Compound; System; Theory; Remark; Result
loss of H⁺ and H2O from [Sn(C2H7O7P2)(H2O)4]⁺ to give [Sn(C2H6O7P2)(H2O)3] in water; ligand, in any protonation state: 1-hydroxyethane-1,1-diphosphonate; ωB97M-V/SMD//B3LYP-D4 with no outer waters and a literature proton hydration energy; "this method missed its lab check; the method's mean absolute error on like measurements is 4.1 log units"; "acid ionization constant (pK_a) at 25 °C -7.1; standard reaction free energy ΔG° at 25 °C -40.4 kJ/mol"
the aqueous equilibrium [Sc(C2H5NO2)(OH)(H2O)4]²⁺ ⇌ [Sc(C2H4NO2)(OH)(H2O)4]⁺ + H⁺; ligand, in any protonation state: glycinate; ωB97M-V/SMD//B3LYP-D4 with no outer waters and a literature proton hydration energy; "this method missed its lab check; the method's mean absolute error on like measurements is 4.1 log units"; "acid ionization constant (pK_a) at 25 °C 2.2; standard reaction free energy ΔG° at 25 °C 12.7 kJ/mol"
ionization equilibrium [MoOF(OH)3(H2O)]⁻ ⇌ H⁺ + [MoOF(OH)4]²⁻ in water; -; r2SCAN-D4/SMD//B3LYP-D4 with no outer waters and a literature proton hydration energy; "the same calculation in ωB97M-V/SMD missed its lab check; the method's mean absolute error on like measurements is 4.0 log units"; acid ionization constant (pK_a) at 25 °C 16.2
reaction [Rh(NH3)(H2O)5]³⁺ ⇌ [Rh(NH3)(OH)(H2O)4]²⁺ + H⁺ in aqueous solution; -; r2SCAN-D4/SMD//B3LYP-D4 with 12 explicit outer waters; "the same calculation in ωB97M-V/SMD missed its lab check; the method's mean absolute error on like measurements is 2.6 log units"; acid ionization constant (pK_a) at 25 °C -0.7
ionization equilibrium [In(CH2N5)(CH3N5)(OH)(H2O)3]⁺ ⇌ H⁺ + [In(CH2N5)2(OH)(H2O)3] in aqueous media; ligand, in any protonation state: 5-aminotetrazolate; r2SCAN-D4/SMD//B3LYP-D4 with 12 explicit outer waters; "the same calculation in ωB97M-V/SMD missed its lab check; the method's mean absolute error on like measurements is 2.6 log units"; acid ionization constant (pK_a) at 25 °C 6.3
the aqueous equilibrium [Hg(SO4)(H2O)5] ⇌ [Hg(SO4)(OH)(H2O)2]⁻ + 2 H2O + H⁺; ligand, in any protonation state: sulfate; ωB97M-V/SMD//B3LYP-D4 with 12 explicit outer waters plus a DLPNO-CCSD(T) correction found without them; "the same calculation in ωB97M-V/SMD missed its lab check; the method's mean absolute error on like measurements is 1.9 log units"; acid ionization constant (pK_a) at 25 °C 2.1
aqueous equilibrium [Sr(C2H5O7P2)(H2O)7]⁻ ⇌ [Sr(C2H4O7P2)(H2O)5]²⁻ + 2 H2O + H⁺; ligand, in any protonation state: 1-hydroxyethane-1,1-diphosphonate; LC-ωPBE-D3(BJ)/SMD//B3LYP-D4 with no outer waters and a literature proton hydration energy; "the same calculation in ωB97M-V/SMD missed its lab check; the method's mean absolute error on like measurements is 4.1 log units"; acid ionization constant (pK_a) at 25 °C 11.8
[Ru(C2O4)(H2O)4] = [Ru(C2O4)(OH)(H2O)3]⁻ + H⁺ in aqueous solution; ligand, in any protonation state: oxalate; PBE0-D3(BJ)/SMD//B3LYP-D4 with 12 explicit outer waters; "the same calculation in ωB97M-V/SMD missed its lab check; the method's mean absolute error on like measurements is 2.2 log units"; acid ionization constant (pK_a) at 25 °C 8.4
aqueous speciation reaction [Sb(H3SiO4)(OH)2] + H2O = [Sb(H2SiO4)(OH)2(H2O)]^- + H^+; ligand, in any protonation state: silicate; PBE0-D3(BJ)/SMD//B3LYP-D4 with 12 explicit outer waters; "the same calculation in ωB97M-V/SMD missed its lab check; the method's mean absolute error on like measurements is 2.2 log units"; acid ionization constant (pK_a) at 25 °C 8.8
formation of neutral [Bi(C2O4)(OH)(H2O)3] from [Bi(C2O4)(H2O)6]⁺ in aqueous solution with release of H⁺ and 2 H2O; ligand, in any protonation state: oxalate; ωB97M-V/C-PCM//B3LYP-D4 with no outer waters and a literature proton hydration energy; the same calculation in ωB97M-V/SMD missed its lab check; acid ionization constant (pK_a) at 25 °C -3.1
loss of H⁺ from [In(C4H4O6)(H2O)4]⁺ with uptake of H2O, giving neutral [In(C4H4O6)(OH)(H2O)4] in aqueous solution; ligand, in any protonation state: L-tartrate; PBE0-D3(BJ)/SMD//B3LYP-D4 with no outer waters and a literature proton hydration energy; "the same calculation in ωB97M-V/SMD missed its lab check; the method's mean absolute error on like measurements is 4.1 log units"; acid ionization constant (pK_a) at 25 °C 3.0
aqueous-phase deprotonation [Sc(C5H7O2)(H2O)5]²⁺ → [Sc(C5H7O2)(OH)(H2O)3]⁺ + H⁺ + H2O; ligand, in any protonation state: acetylacetonate; LC-ωPBE-D3(BJ)/SMD//B3LYP-D4 with no outer waters and a literature proton hydration energy; "the same calculation in ωB97M-V/SMD missed its lab check; the method's mean absolute error on like measurements is 4.1 log units"; acid ionization constant (pK_a) at 25 °C 2.0
dissociation of aqueous [Al(C2H4NO2)(H2O)4]²⁺ into [Al(C2H4NO2)(OH)(H2O)3]⁺ and H⁺; ligand, in any protonation state: glycinate; DLPNO-CCSD(T)/CBS//B3LYP-D4 plus ωB97M-V/SMD solvation with no outer waters and a literature proton hydration energy; "the same calculation in ωB97M-V/SMD missed its lab check; the method's mean absolute error on like measurements is 4.4 log units"; acid ionization constant (pK_a) at 25 °C 0.7
deprotonation of aqueous [Ce(C2H5O7P2)(H2O)6] to give [Ce(C2H4O7P2)(H2O)4]⁻, 2 H2O and H⁺; ligand, in any protonation state: 1-hydroxyethane-1,1-diphosphonate; LC-ωPBE-D3(BJ)/SMD//B3LYP-D4 with no outer waters and a literature proton hydration energy; "the same calculation in ωB97M-V/SMD missed its lab check; the method's mean absolute error on like measurements is 4.1 log units"; acid ionization constant (pK_a) at 25 °C 10.5
the aqueous equilibrium [Mg(C6H5O2)(H2O)4]⁺ ⇌ [Mg(C6H4O2)(H2O)4] + H⁺; ligand, in any protonation state: catecholate; PBE0-D3(BJ)/SMD//B3LYP-D4 with no outer waters and a literature proton hydration energy; "the same calculation in ωB97M-V/SMD missed its lab check; the method's mean absolute error on like measurements is 4.1 log units"; acid ionization constant (pK_a) at 25 °C 10.1
ionization equilibrium [Cd(C2H4NO2)(H2O)4]⁺ ⇌ H⁺ + [Cd(C2H4NO2)(OH)(H2O)3] in aqueous media; ligand, in any protonation state: glycinate; ωB97M-V/SMD//B3LYP-D4 with 12 explicit outer waters; "this method missed its lab check; the method's mean absolute error on like measurements is 1.6 log units"; "acid ionization constant (pK_a) at 25 °C 10.9; standard reaction free energy ΔG° at 25 °C 62.1 kJ/mol"